Q: What does PBEsol give for RbYS<sub>2</sub> (R-3m, #166) ((0001)-plane biaxial strain: +0.8%)?
A: The bulk modulus is 45 GPa.